Computed values

With DFT-r2SCAN, we obtain for the Rh_{Hf} defect in monoclinic HfO2 a Bader charge of the Rh atom in charge state +2 of 1.93 e, a Bader charge of the Rh atom in charge state +1 of 1.82 e, a Bader charge of the Rh atom in charge state 0 of 1.67 e, a Bader charge of the Rh atom in charge state -1 of 1.39 e and a Bader charge of the Rh atom in charge state -3 of 0.60 e.
With DFT-r2SCAN, we obtain for the Rh_{Zr} defect in polar orthorhombic ZrO2 a Bader charge of the Rh atom in charge state +3 of 1.95 e, a Bader charge of the Rh atom in charge state +2 of 1.97 e, a Bader charge of the Rh atom in charge state +1 of 1.83 e, a Bader charge of the Rh atom in charge state 0 of 1.66 e, a Bader charge of the Rh atom in charge state -1 of 1.39 e and a Bader charge of the Rh atom in charge state -2 of 1.07 e.
With r2SCAN+rVV10, we obtain for the Rh_{W} defect in tungstenite (WS2) (P63/mmc, no. 194) (remark: this charge state isn't settled) a Bader charge of the Rh atom in charge state +1 of 0.37 e.
With DFT-r2SCAN, we obtain for the Rh_{Ga} defect in beta-Ga2O3 (C2/m, no. 12) (4i site, CN = 6 (O), mean d = 2.00 Å) a Bader charge of the Rh atom in charge state +2 of 1.84 e, a Bader charge of the Rh atom in charge state +1 of 1.69 e and a Bader charge of the Rh atom in charge state 0 of 1.40 e.